Computed values

CuAu₁₄Al (Amm2)
functional: DFT-r2SCAN
closest Au–Al contact distance: 2.70 angstrom
closest Cu–Au contact distance: 2.71 angstrom
nearest-neighbour Au–Au distance: 2.84 angstrom